SiBCN (amorphous, 8 at% H, model formula Si<sub>28</sub>B<sub>24</sub>N<sub>54</sub>C<sub>8</sub>H<sub>10</sub>), one Xe atom by PBE0-D3(BJ) on r²SCAN+rVV10 geometries (remark: not checked against measurements; the glass is a bond-switching model; in some cells what the saddle joins is unconfirmed, or a structure isn't fully relaxed, or the barrier is only a lower bound for its path, or one of the path's saddles is unconfirmed, so the barrier may be too low) → energy barrier for permeation from the gas phase to the highest saddle point on the most favourable path through the glass, median across 5 simulation cells 2.97 eV